With PBEsol ΔSCF on r2SCAN+rVV10 geometries, we obtain for a C atom (bonded to H, 2 C and Ru; one of 4 alike) of intact adsorbed Ru(EtCp)2 on bare NiSi(010), in the setting Pnma, whose b is the shortest axis (coverage 0.44 per nm²) (remark: its lab check passed, but had no case like this; the thin slab distorts; the surface is metastable, as it has a lower form; partly dissociated, with a bond stretched by over 18%) a C 1s BE (vs. E_F, one-point calibration to experiment) of 284.77 eV.
Calculations on a single iridium adatom on silver (111) subjected to 1.5% in-plane biaxial compression with r2SCAN+rVV10 (remark: functionals disagree on its spin) yield an adatom–Ag bond length (shortest) at the most stable site of 2.62 Å, an adsorption height at the most stable site, measured from the clean surface's topmost atom of 1.95 Å, a QTAIM (Bader) charge at the minimum-energy site of -0.24 e, an unsigned Hirshfeld spin moment of the adatom in its ground-state adsorption site of 1.62 μB and a hcp-hollow energy minus fcc-hollow energy of 0.016 eV.
Calculations on the reaction Co(acac)3* → Co(CH3C(O)CHC(CH2)O)(acac)2* + H* on Si-terminated CoSi2(111) precovered with 16.1 Si per nm² (1.49 nm² cell, acac: acetylacetonate) with harmonic transition-state theory on r2SCAN+rVV10//rev-vdW-DF2 (remark: the same calculation in rev-vdW-DF2 missed its lab check on clean surfaces' barriers; may be too fast, as any rise to the separated fragments isn't counted) yield a log10(k_1/s⁻¹), forward step, T = 200 °C of -9.7, a log10(k_1/s⁻¹), forward step, T = 300 °C of -5.7, a log10(k_1/s⁻¹), forward step, T = 400 °C of -2.8 and a log10 γ at 300 °C, γ = reaction probability per gas-surface collision of -7.9.
With DD-r2SCAN, we obtain for a defect pair of a vacancy on the Si sublattice and As incorporated on the Si sublattice in 4H-silicon carbide (Si_k–Si_k site pair, M(q = -1) = 2 μ_B, M(q = -2) = 1 μ_B) (remark: the spin is unsure; such values missed their lab check) a classical (Franck-Condon) emission energy for radiative electron capture at charge -1 of 0.64 eV, a Franck-Condon photoionization energy for electron release from charge -2 of 1.38 eV, a classical (Franck-Condon) emission energy for radiative hole capture at charge -2 of 2.12 eV and a vertical photoionisation energy for hole release from charge state -1 of 2.87 eV.
Calculations on the Ni(CO)4* → Ni(CO)3* + CO* step on a mixed Al/Ni-terminated NiAl(110) slab carrying 10.7 co-adsorbed H per nm² (lateral cell area: 0.94 nm²) with harmonic transition-state theory on r2SCAN+rVV10//rev-vdW-DF2 (remark: the same calculation in rev-vdW-DF2 missed its lab check on clean surfaces' barriers; the layer rearranges into a higher form than its reference, and a lower one may exist; the saddle has no imaginary mode on a rigid slab; may be too fast, as any rise to the separated fragments isn't counted) yield a log10(k_1/s⁻¹), forward step, T = 200 °C of 5.5, a log10(k_1/s⁻¹), forward step, T = 300 °C of 6.7 and a log10(k_1/s⁻¹), forward step, T = 400 °C of 7.5.
Calculations on CH3(ads) on Ir(211) precovered with cyclopentadienyl (Cp) groups at 1.6 per nm² (lateral cell area: 1.82 nm²) with r2SCAN+rVV10//rev-vdW-DF2 (remark: the same calculation in rev-vdW-DF2 missed its lab check on clean surfaces) yield a ΔE_ads (negative for stable adsorption) of -2.61 eV.
Calculations on Al/Ru-terminated RuAl(110) with adsorbed Ru(CO)5 with RPBE//rev-vdW-DF2 (remark: the same calculation in rev-vdW-DF2 missed its lab check on binding energies; a pose with a barely broken bond is lower; some starts fell apart, so it may be short-lived) yield a Gibbs free energy change on adsorption (harmonic) at 200 °C and 10 Pa of -0.69 eV, a Gibbs free energy change on adsorption (harmonic) at 300 °C and 10 Pa of -0.38 eV and a Gibbs free energy change on adsorption (harmonic) at 400 °C and 10 Pa of -0.07 eV.
Calculations on the reaction NH2* → NH* + H* (decomposition of an adsorbed fragment; the group's H moves to a surface N atom that is three or more bonds from its site, and its N atom bonds to a surface In atom that is two bonds from its site) at two bonded surface atoms (In-NH2 and N-H) on otherwise uncovered (11-20) surface of InN (lateral cell area of 1.40 nm²) with rev-vdW-DF2//r2SCAN+rVV10 (remark: not checked against measurements) yield an E_rxn of 0.74 eV and a reaction energy for forming the product at the most favorable site found of 0.22 eV.
With r2SCAN+rVV10 with HSE06 band edges, we obtain for Bi incorporated on the Te sublattice in zincblende cadmium telluride (chemical potentials referenced to the elemental phases) (remark: not checked against measurements) a formation energy with the Fermi level at midgap of 2.04 eV and a q minimizing the formation energy E_f(q) at E_F = E_g/2 above the VBM of -1 e.
Calculations on a suspended (001)-oriented film, 1.17 nm in thickness, of tantalum arsenide (TaAs) in I41md (asymmetric slab of 8 atomic layers, Ta-terminated top surface with an ordered F adlayer at 8.4 atoms/nm², T = 300 K, transport along the lower-conductance in-plane <100> direction, projected onto atomic spheres) with r2SCAN yield a layer-resolved ballistic conductance fraction (layer 6 from the top, As plane) of 3.1 %, a layer-resolved ballistic conductance fraction (layer 7 from the top, Ta plane) of 13.9 % and a layer-resolved ballistic conductance fraction (layer 8 from the top, As plane) of 18.4 %.
Calculations on a defect pair of Zn at a substitutional site and Pt at a substitutional site in diamond cubic silicon in Fd-3m (charge -1, spin 1/2, about Cs symmetry, nucleus: Zn with 3 Si at 2.35 to 2.37 Å and 1 Pt at 2.54 Å, part of the defect, 2.54 Å from the atom with the most spin) with PBEsol on HSE06 geometries (remark: sensitive to the k-mesh; rough, as it's sensitive to the k-mesh; the isotropic part lacks core polarization) yield a ⁶⁷Zn Fermi contact parameter a of -2.59 MHz and a ⁶⁷Zn anisotropic hyperfine constant b (A∥ = a + 2b) of 1.01 MHz.
With HSE06 (partly with r2SCAN force constants) + T-matrix and Boltzmann transport, we obtain for C incorporated on the N sublattice in wurtzite aluminum nitride (defect charge +5, off-center C resembling an interstitial next to a vacancy, scattering by free carriers excluded, 1e20 defects per cm³, mean over crystal directions) (remark: the same calculation in r2SCAN missed its lab check on dopants that give free carriers; the defect's scattering is probably a little low; the force constants are rough) a κ_ph at 300 K for a 20 nm phonon-boundary scattering length of 20.2 W m-1 K-1, a κ_ph at 300 K for a 100 nm phonon-boundary scattering length of 33.9 W m-1 K-1 and a κ_ph at 300 K for a 1000 nm phonon-boundary scattering length of 53.6 W m-1 K-1.
Calculations on a defect pair of a vacancy on the Ge sublattice and a vacancy on the Ge sublattice in zincblende SiGe in F-43m (alloy with ordered site occupancy, spin-only moment 1 μ_B at charge state -1, 0 μ_B at charge state -2) with HISS (remark: the same atoms are lower as another defect; such values missed their lab check) yield a free-to-bound emission linewidth at 0 K (hole capture in charge state -2) of 0.06 eV.
Calculations on the reaction HfH(cyclo[CCHCHCHCH])(Cp)* → HfH(cyclo[CCHCHCHCH])* + (Cp)* on Hf/N-terminated HfN(100) with rev-vdW-DF2 (remark: this method missed its lab check) yield an intrinsic activation energy of the surface step, from the adsorbed reactant of 0.93 eV.
With r2SCAN, we obtain for amorphous ZrB2 with one Zr atom replaced by Nb (average over sites) (remark: not checked against measurements; a learned potential made the glass) an E_sub (vs. bulk Nb and bulk Zr) of 0.45 eV.
With r2SCAN, we obtain for a Zn atom (bonded to 4 O; 2.78 Å from the defect) at interstitial H (charge -1; as a hydroxyl; nearest metals Ga at 2.5 Å, Zn at 2.6 Å, Ga at 2.7 Å, Zn at 2.8 Å and Ga at 3.0 Å) in a-GaZnO (Ga:Zn = 5:1) (remark: not checked against measurements; a learned potential made the glass; metals trap two of the electrons; without the cell's charged background, about 0.2 eV higher per unit of positive charge; with the core hole its sign may differ) an initial-state zinc 1s core-electron binding energy minus its mean value in the film without defects of 0.41 eV and an initial-state contribution to the Zn 1s binding energy shift, referenced to the same atom with no defect present of 0.03 eV.
Calculations on the Pd interstitial in CuAu-I ordered InGaAs2 in P-4m2 (ordered alloy, lowest-energy configuration along the migration path) with HSE06 (remark: a rival form or path lies close; not checked against measurements) yield an algebraically smallest eigenvalue of P_ij, the elastic dipole tensor, in the 0 charge state (positive if the crystal expands) of 1.9 eV, a second-largest principal component of the elastic dipole tensor for charge state 0 (positive if the defect expands the lattice) of 2.4 eV and a largest eigenvalue of the defect force-dipole tensor at charge 0 (positive when the defect expands the lattice) of 4.2 eV.
With r2SCAN, we obtain for O_i near the amorphous SiO2/amorphous InGaZnO4 interface, model 2 (host a-SiO2, depth from interface 2: 1.9 Å, bonded neighbors: 1 O at q = +1, 1 In and 1 Si at q = -2) (remark: one site in one model; a metastable level in HSE06; includes a wider rearrangement of the stack; the defect moves or rebonds away from this site; not converged with the cell's size; the same calculation in HSE06 missed its lab check) a thermodynamic charge-state transition energy (0/-1) measured from the valence band top of amorphous InGaZnO4 of 1.10 eV and a thermodynamic charge-state transition energy (-1/-2) measured from the valence band top of amorphous InGaZnO4 of 0.35 eV.
Calculations on an O atom (neighbours Ga at 1.85 Å (which has 4 O), Zn at 1.93 Å (4 O), Zn at 2.09 Å (3 O), Zn at 2.13 Å (3 O); 3.22 Å from the defect) at an O vacancy (charge 0; the missing O was bonded to 1 Ga and 3 Zn; nearest metals Zn at 1.5 Å, Zn at 1.6 Å, Zn at 1.9 Å, Ga at 1.9 Å and Zn at 3.7 Å) in a-GaZnO (Ga:Zn = 1:1) (1 eV line broadening, absolute energy scale set by the measured peak of ZnO) with LAK with a full core hole on r2SCAN geometries (remark: such values missed their lab check; a learned potential made the glass) yield a rising-edge energy at 0.25 Mb in the O K-edge absorption spectrum of 532.04 eV, a centroid energy of the O K-edge absorption spectrum between 528 and 548 eV of 538.84 eV, an O K-edge NEXAFS peak position (1st of 3) of 534.0 eV, an energy position of oxygen K-edge XANES peak 2 of 3 of 538.1 eV and an energy of the 3rd of 3 peaks in the O K-edge XAS spectrum of 542.7 eV.
With LAK on r2SCAN geometries, we obtain for an In atom (bonded to 5 O; to 6 O without the defect; 2.82 Å from the defect) at an O vacancy (charge 0; the missing O was bonded to 4 In; nearest metals In at 1.9 Å, In at 2.1 Å, In at 2.3 Å, In at 2.8 Å and In at 3.9 Å) in non-crystalline In2O3 (remark: such values missed their lab check, which had only other elements; a learned potential made the glass; the structure isn't a minimum in HSE06; it may ionize in a larger cell) a ¹¹⁵In quadrupolar coupling constant C_Q of 289 MHz.
Calculations on a defect pair of the K interstitial and Ga incorporated on the Si sublattice in low quartz (silica) (charge +1, spin 1/2, about C1 symmetry, nucleus: Si with 4 O at 1.59 to 1.69 Å, 1.69 Å from the atom with the most spin) with DD-PBE0 on HSE06 geometries (remark: HSE06, which gave the structure, may spread the hole too far) yield a net spin within the atom's Voronoi cell of -0.007 electrons.
Calculations on (Zn, W) co-doped monoclinic Hf0.5Zr0.5O2 (P21/c) with 3.12% Zn and 3.12% W on the cation sites (0 GPa, Hf15Zr15ZnWO64 quasirandom supercell, single configuration) with r2SCAN+rVV10 yield a mass density of 8.015 g/cc and an effective polar phonon frequency of 341 cm^-1.
Calculations on the recoil ejection of F from the surface of pristine W(110) after an uptake of 21.2 F atoms nm⁻² (outermost F coordinated to 1 W of the surface, kicked straight out along the normal, lateral cell area 0.85 nm², 0 K) with r2SCAN molecular dynamics (remark: this method missed its lab check on differences between elements' cohesive energies; from the kinematics of one elastic head-on hit from behind, so not a sputtering threshold) yield a kinematic minimum of the He ion energy for producing the threshold recoil of 11.5 eV, a kinematic minimum of the Ne ion energy for producing the threshold recoil of 6.59 eV, a kinematic minimum of the Ar ion energy for producing the threshold recoil of 7.54 eV, a kinematic minimum of the Kr ion energy for producing the threshold recoil of 10.9 eV, a kinematic minimum of the Xe ion energy for producing the threshold recoil of 14.9 eV and an electron energy E_e required to produce the threshold recoil in a head-on elastic collision of 54.1 keV.
With r2SCAN with HSE06 band edges, we obtain for Fe incorporated on the Si sublattice in hafnon (hafnium silicate) (remark: a further charge may be stable; this method missed its lab check) a most positive thermodynamically stable charge state of 2 e.
Calculations on gaseous [InCl3]2 (name: indium trichloride dimer) with binary-encounter-Bethe (BEB) theory on G0W0 levels//ωB97X-D3(BJ) (remark: not checked against measurements) yield a Maxwellian electron-impact ionization rate coefficient at T_e = 2 eV of 3.9e-16 m³/s, a Maxwellian electron-impact ionization rate coefficient at T_e = 3 eV of 4.1e-15 m³/s, a Maxwellian electron-impact ionization rate coefficient at T_e = 5 eV of 3.1e-14 m³/s and a Maxwellian electron-impact ionization rate coefficient at T_e = 10 eV of 1.8e-13 m³/s.
With HSE06 on r2SCAN geometries, we obtain for an H atom (neighbours Ga at 1.66 Å (which has 4 O), Ga at 1.99 Å (4 O); nearest O at 2.37 and 2.43 Å) at an O vacancy holding one H (charge 0; as H on metal; the missing O was bonded to 4 Ga; nearest metals Ga at 1.9 Å, Ga at 2.1 Å, Ga at 2.5 Å, Ga at 2.5 Å and Ga at 2.6 Å) in amorphous In-Ga oxide (In:Ga = 1:5) (remark: a learned potential made the glass; it may ionize in a larger cell; this form is never the stable one in HSE06) a l = 0 component of the spin population in the atom's PAW augmentation sphere of 0.023 electrons.
With HSEsol, we obtain for a defect pair of Zn incorporated on the Sn sublattice and Sb incorporated on the Sn sublattice in rutile tin dioxide in P42/mnm (energetically preferred configuration in each charge state) (remark: the supercell may bias an open shell's anisotropy; not checked against measurements) a formation energy sensitivity to equibiaxial tensile strain in the (001) plane for the defect with charge 0, ∂E_form/∂ε of 1 meV/% and a strain derivative of the defect formation energy under uniaxial tension along [100], charge state 0 of 0 meV/%.
Calculations on a defect pair of Zr incorporated on the Hf sublattice and Si incorporated on the Hf sublattice in monoclinic hafnium oxide (defect charge -1, electron spin 1/2, point symmetry ~C1) with DD-PBE0 on HSE06 geometries yield an integrated spin density summed over all Hf sites of 0.04 electrons, an integrated spin density summed over all O sites of 0.35 electrons, an integrated spin density summed over all Si sites of 0.61 electrons and an integrated spin density summed over all Zr sites of 0.01 electrons.
With optB86b-vdW on r2SCAN geometries, we obtain for vacancy-mediated migration of Ir in niobium nitride (NbN) in P-6m2 (Nb-site species + V_Nb pair, chemical-potential range cut off by elemental precipitation or spontaneous vacancies, stability against other compounds not imposed) (remark: the same calculation in r2SCAN missed its lab check; diffusion in real samples may be far faster) an activation energy of diffusion with equilibrium vacancies, Nb-rich of 5.73 eV and an activation energy of diffusion with equilibrium vacancies, N-rich of 3.06 eV.
With r2SCAN with semicore states, we obtain for a Ga atom (bonded to 5 O at 1.89 to 2.08 Å) in amorphous indium gallium zinc oxide with an atomic ratio of In:Ga:Zn = 1:3:2 (undefected host, quenched structure no. 8) (remark: such values missed their lab check; a learned potential made the glass) a ⁷¹Ga quadrupole coupling C_Q (eQV_zz/h) of 11.8 MHz.
With PBEsol on rescaled r2SCAN geometries, we obtain for He trapped at a vacancy of Mo in Mo3Al in Pm-3n (He next to 10 Mo and 4 Al, including the vacancy's formation, He taken from He gas, removed Mo referred to the pure element) (remark: not checked against measurements) a solution energy E_sol excluding zero-point energy of 4.73 eV and a ΔE_sol (with r2SCAN ZPE correction) of 4.81 eV.
With optB88-vdW//rev-vdW-DF2, we obtain for the surface reaction CH3CH2I_ads → CH2CH2I_ads + H_ads on Mo(110) with 1.8 × 10¹⁴ cm⁻² of preadsorbed CH2CHCHCH2 (lateral cell area: 1.12 nm²) (remark: not checked against measurements; an adsorbed state may be short-lived; the layer has a lower arrangement that the search missed) an energy of reaction with all species adsorbed separately of -0.39 eV.